Calculated properties

Q: What does r2SCAN with HSE06 band edges give for the YAs/AlP(001) contact (remark: this method failed a lab check: a barrier's change between two contacts on one III–V crystal; this method failed a lab check: a barrier's change between two nitrides or other such compounds on Si or Ge)?
A: The n-type barrier height is 0.33 eV and the p-type barrier height is 1.93 eV.

Task: estimate the r2SCAN with HSE06 band edges result for the V2AlC/GaP(110) contact (remark: this method failed its lab check).
Answer: n-type barrier height 0.99 eV and p-type barrier height 1.24 eV

Task: estimate the DFT (r2SCAN) result for platinum substitution for nickel at the NiSi(101)/Si(111) interface (1.95×10¹⁴ per cm²) (remark: an idealized interface; this method failed its lab check).
Answer: n-type SBH 0.35 eV and p-type Schottky barrier height 0.43 eV

Q: What does r2SCAN+rVV10 with HSE06 band edges give for Sr3GeO(010) with a PaN(100) overlayer (remark: this method failed a lab check: a barrier's change between two metals on one substrate)?
A: The n-type barrier height is 0.59 eV and the p-type barrier height is 0.06 eV.

Task: estimate the r2SCAN with HSE06 band edges result for Hf2Ga3 on H-terminated diamond(001) (remark: this method failed its lab check).
Answer: n-type barrier height 4.68 eV and p-type barrier height 0.62 eV

Q: What does r2SCAN with HSE06 band edges give for the La2Ni3/GaAs(110) contact (remark: this method failed its lab check)?
A: The n-type barrier height is 0.61 eV and the p-type barrier height is 0.62 eV.

Q: What does r2SCAN+rVV10 with HSE06 band edges give for Cmcm SrSn(111) on P-4m2 CdZnTe2(100) [zincblende (110)] (remark: this method failed a lab check: a barrier's change between two metals on one substrate)?
A: The n-type barrier height is 0.97 eV and the p-type barrier height is 0.56 eV.

Task: estimate the r2SCAN+rVV10 with HSE06 band edges result for InAs(110) with a monoclinic MoTe2(001) overlayer (remark: this method failed a lab check: a barrier's change between two metals on one substrate).
Answer: n-type barrier height 0.02 eV and p-type barrier height 0.27 eV